Calculated properties

With HSE06, we obtain for an In atom (bonded to 5 O at 2.05 to 2.40 Å; 3.2 Å from the defect's centre; 5.5 Å into the amorphous In3GaZn2O8 from the interface) at an O vacancy (charge +2; 2.8 Å into the amorphous In3GaZn2O8 from the interface) in a stack of amorphous Al2O3 on amorphous In3GaZn2O8 (remark: one small model of the interface; includes a wider rearrangement of the stack; atoms move off their sites) a ground-state intrinsic atomic orbital (IAO) charge on the indium atom of 1.18 e.
Calculations on an In atom (bonded to 5 O at 1.98 to 2.24 Å; 0.2 Å into the amorphous SiO2 from the interface) in a stack of a-SiO2-coated a-InGaZnO4 with HSE06 (remark: one small model of the interface) yield a ground-state intrinsic atomic orbital (IAO) charge on the indium atom of 1.30 e.
With HSE06, we obtain for an In atom (bonded to 5 O at 2.05 to 2.32 Å; 6.9 Å into the amorphous InGaZnO4 from the interface) in a stack of a-Al2O3-coated a-InGaZnO4 (remark: one small model of the interface) a ground-state intrinsic atomic orbital (IAO) charge on the indium atom of 1.16 e.
With HSE06, we obtain for an In atom (bonded to 5 O at 2.04 to 2.27 Å; 2.3 Å from the defect's centre; 3.4 Å into the amorphous InGa3Zn2O8 from the interface) at an O vacancy (charge +2; 4.1 Å into the amorphous InGa3Zn2O8 from the interface) in a stack of a-HfO2-coated a-InGa3Zn2O8 (remark: one small model of the interface; includes a wider rearrangement of the stack; atoms move off their sites) a ground-state intrinsic atomic orbital (IAO) charge on the indium atom of 1.23 e.